Simulation summary

Compound; Symmetry; Case; Method; Remark; Result
Ni₄PdPt₃; P4mm, No. 99; -; HSE06; doubtful: the cells may be in different spin or electronic states, so their differences needn't come from the stated change; total magnetic moment per atom 0.65 Bohr magnetons per atom
RhGeO₄; Cmmm, No. 65; -; PBEsol; without LO-TO splitting; top zone-centre optical mode 794 cm-1
Al₅Fe₆Mn (010); Cmmm, No. 65; 6.0-Å-thick slab; SevenNet-l3i5 (machine-learned potential); -; E_surf 1.76 J/m^2
Cu₄Sc₃Ge₄; Immm, No. 71; -; HSE06; -; average DOS within approximately ±0.4 eV of the Fermi level 0.186 states/eV per atom
L12 MnNi3; Pm-3m; Si substituting for Ni, 1 in 24; r2SCAN; -; "unit cell dimension a 3.548 Å; mean dopant-site bond length (CN = 12) 2.508 Å; ΔV_atom/V_atom -0.002 %"
Cd2HgZn2Se5; R3m; (11-20) surface, 4.2 Å film; SG4; -; ionization potential (IP) 5.60 eV
Ni₄Pd₄Pt; I4/mmm, No. 139; Au substituting for Ni (Au_Ni), 1 of 12 replaced; r²SCAN+rVV10; -; "average DOS within approximately ±0.4 eV of the Fermi level 0.914 states/eV per atom; spin polarization ratio near the Fermi energy -66.98 %; total spin magnetic moment of the cell 15.69 Bohr magnetons; highest spin moment of any atom 1.079 Bohr magnetons"
PbZr₂Ba₃O₉; P3̄m1, No. 164; -; PBEsol; -; "stiffness matrix element C44 91.00 GPa; Poisson's ratio (Voigt–Reuss–Hill average) 0.262; longitudinal wave speed c_L in a polycrystal 6.108 km s⁻¹; transverse wave speed c_T in a polycrystalline solid 3.468 km s⁻¹; elastic-constant Debye temperature T_D 466.2 K; directionally averaged hole effective mass (harmonic mean) 1.187 m_0"
Pt₂RhTi₃; P4/mmm, No. 123; -; PET-OMAD-S (machine-learned potential); -; "Hill-averaged shear modulus G_H 64.69 GPa; E_VRH 174.3 GPa; stiffness matrix element C11 287.3 GPa; stiffness matrix element C12 116.8 GPa; stiffness matrix element C13 152.3 GPa; stiffness matrix element C33 304.5 GPa"
FeCuO3; R-3; (0001) surface, 4.5 Å film; PBEsol+SOC; not the ground state; total magnetic moment per atom 0.59 Bohr magnetons per atom
BiAsSe₃; R3m, No. 160; -; mBEEF; -; directionally averaged hole effective mass (harmonic mean) 0.683 m_0
PdBaGe (001); P2₁3, No. 198; 10.1-Å-thick slab; r²SCAN+D3(BJ); -; E_surf 1.10 J/m^2
USbSe; P4/nmm; -; HSEsol; -; theoretical bandgap 0.00 eV
YRhBi2; P4/nmm; -; BEEF-vdW; doubtful: it includes the strain energy of another functional's geometry; formation energy from the elements -0.52 eV/atom
MnBaN₃; -; (100)-oriented film, slab thickness of about 8 Å, indexed in the ordered cell, Mn atoms nearest the surface replaced with Re; PBEsol; -; WF 4.16 eV
CoYGe₂ (100); Cmcm, No. 63; 6.1-Å-thick slab; r2SCAN; -; E_surf 1.46 J/m^2
Hf₄CN (110); I4₁md, No. 109; 10.7-Å-thick slab; HSE06; -; WF 3.38 eV
TiNb; I4/mmm; neutral Nb-on-Ti antisite (next to 6 Nb and 8 Ti), 32-atom cell, Ti-rich; r²SCAN+D3(BJ); -; formation energy E_f -0.21 eV
Zr3Co2PdAl3; P31m; neutral Pd-on-Al antisite, 27-atom cell; HSE06; -; average DOS within approximately ±0.4 eV of the Fermi level 0.468 states/eV per atom
Zn₄Cu₂Y₃; -; (001)-oriented film, slab thickness of about 8 Å, indexed in the ordered cell, Y atoms nearest the surface replaced with Sc; HSE06; -; average DOS within approximately ±0.2 eV of the Fermi level 0.590 states/eV per atom
PbHgSr (112̄0); P6₃mc, No. 186; 10.0-Å-thick slab; mBEEF; doubtful: it includes the strain energy of another functional's geometry; E_surf 0.61 J/m^2
La8Ru3Pt2; P-1; neutral Ru vacancy (7-fold site), 26-atom cell; EV93; -; average DOS within approximately ±0.4 eV of the Fermi level 0.830 states/eV per atom
CdAg₂SiS₃Te (010); Cm, No. 8; 15.7-Å-thick slab; TM; doubtful: it includes the strain energy of another functional's geometry; E_surf 0.37 J/m^2
FeMgRbCsH₆; P3m1, No. 156; -; AM05; -; average volume per atom 15.8 Å³/atom
USbS; P4/nmm, No. 129; -; PBEsol; -; total magnetic moment per atom 0.84 Bohr magnetons per atom
beta1-AlCu₃; -; Pd substituting for Al (Pd_Al), Pd doping level: 25%; optB88-vdW; -; average DOS within approximately ±0.4 eV of the Fermi level 0.312 states/eV per atom
IrAlO4; I41md; neutral N interstitial, 48-atom cell; BEEF-vdW; -; average DOS within approximately ±0.4 eV of the Fermi level 0.354 states/eV per atom
BiSnIn; F4̄3m, No. 216; Tl substituting for In (Tl_In), 1 of 8 replaced; PBEsol; -; substitution energy -0.11 eV
CaKRbH₄ (100); I4mm, No. 107; 6.6-Å-thick slab; HSE06; -; "film thickness (nucleus to nucleus) 4.600 Å; minimum interatomic distance 2.185 Å"
TlNaRb₂F₆; Fm3̄m, No. 225; Pb substituting for Tl (Pb_Tl), 1 of 4 replaced; TM; -; "total spin magnetic moment of the cell 1 Bohr magnetons; highest spin moment of any atom 0.338 Bohr magnetons"
TlCs₂As (010); P2₁/m, No. 11; 9.9-Å-thick slab; HSE06; -; theoretical lowest direct band-gap energy E_dir 0.984 eV
YB₆; Pm3̄m, No. 221; Mg substituting for Y (Mg_Y), 1 of 8 replaced; optB86b-vdW; doubtful: it includes the strain energy of another functional's geometry; substitution energy 2.92 eV